Calculated properties

formula & space group & method & volume [Å³/atom] \\
\hline
K₄GeSe₄ & P2₁ & r2SCAN+rVV10 & 31 \\